DFT results

GFN1-xTB (tight binding) predicts that W3HfS8 (space group P-6m2) (-3% biaxial strain in the (0001) plane, other dimensions held) has a strain energy of 23.30 meV/atom and a mean in-plane stress σ∥ (positive = tensile) of -7.301 GPa.
DFT-PBEsol predicts that AuCu5Cl6 (space group P3m1) has a ΔEf of -0.33 eV atom⁻¹.